Computed values

Ga4Al2P3As3 (space group Cm, monoclinic)
functional: PBEsol
orientationally averaged effective hole mass (harmonic average): 0.215 mₑ